Computed values

According to a fit to the RPA's screening (on r²SCAN's bands), Ba4 Cd1 Hg1 P4 in Cm has an inverse range of the screening of 1.19 Å⁻¹.
According to a fit to the RPA's screening (on r²SCAN's bands), Mg2 P2 Pb1 in P-3m1 has an inverse range of the screening of 1.17 Å⁻¹.
According to a fit to the RPA's screening (on r²SCAN's bands), B2 F7 Tl1 in P3<sub>1</sub> has an inverse range of the screening of 1.35 Å⁻¹.
According to a fit to the RPA's screening (on r²SCAN's bands), Lu4O5S in C2/c has an inverse range of the screening of 1.45 Å⁻¹.
At the a fit to the RPA's screening (on r²SCAN's bands) level, Br6 Cs2 S1 in Fm-3m shows an inverse range of the screening of 1.17 Å⁻¹.
According to a fit to the RPA's screening (on r²SCAN's bands), SiClF3 in R3m has an inverse range of the screening of 1.32 Å⁻¹.
According to a fit to the RPA's screening (on r²SCAN's bands), F1 Ga1 O4 S1 in Cm has an inverse range of the screening of 1.43 Å⁻¹.
At the a fit to the RPA's screening (on r²SCAN's bands) level, calcite-type cadmium carbonate shows an inverse range of the screening of 1.45 Å⁻¹.
At the a fit to the RPA's screening (on r²SCAN's bands) level, Ca3 La1 Sb1 Te3 in Pmma shows an inverse range of the screening of 1.17 Å⁻¹.
According to a fit to the RPA's screening (on r²SCAN's bands), La3 Sb1 Te3 in R3c has an inverse range of the screening of 1.25 Å⁻¹.
At the a fit to the RPA's screening (on r²SCAN's bands) level, InSBr in Pmn21 shows an inverse range of the screening of 1.17 Å⁻¹.
At the a fit to the RPA's screening (on r²SCAN's bands) level, Al(N<sub>3</sub>)<sub>3</sub> (aluminum triazide) in R-3 shows an inverse range of the screening of 1.14 Å⁻¹.